Computed values

| crystal | symmetry | system | theory | remark | result |
|---|---|---|---|---|---|
| ordered GaTe0.25Se0.25S0.5 | No. 8 | +2% biaxial strain in the (100) plane | rVV10 | without LO-TO splitting | highest-frequency Γ mode without LO–TO splitting 303 cm⁻¹ |
| NiPtH6 | R-3 | - | HSE06 hybrid DFT | - | lowest zone-center optical phonon frequency (negative if imaginary) 187.4 cm⁻¹ |
| Zr6Mn2FeRh3 | No. 65 | - | r2SCAN meta-GGA | - | mean density of states in a window of roughly ±0.4 eV centred on EF 0.527 states/eV per atom; maximum phonon frequency at Γ (simulation cell) 266.1 cm⁻¹ |
| CaZn5S4Se2 | P3m1 | - | r2SCAN meta-GGA | - | CBM effective mass 0.20 mₑ |
| ordered Nb0.5Ta0.5WSi | No. 42 | - | HSE06 hybrid DFT | - | calculated bandgap 0.00 eV |
| Ba4SbBiO | No. 107 | - | r2SCAN meta-GGA | - | mh* (harmonic average over directions) 0.280 mₑ |
| Ti4PtAg | No. 65 | - | SevenNet-0 (machine-learned potential) | - | shear modulus (VRH average) 20.87 GPa; E_VRH 59.77 GPa; Poisson's ratio (Voigt–Reuss–Hill average) 0.432; aggregate compressional wave velocity VP 4.621 km s⁻¹; transverse sound velocity vt of the polycrystalline aggregate 1.601 km s⁻¹; Debye temperature ΘD from the average sound velocity 211.5 K |
| ordered RbCuTe0.5Se0.5 | No. 38 | - | r2SCAN meta-GGA | - | lowest zone-center optical phonon frequency (negative if imaginary) 18.54 cm⁻¹; ⟨ε∞⟩ 4.302; static refractive index n(0) averaged over directions 2.074 |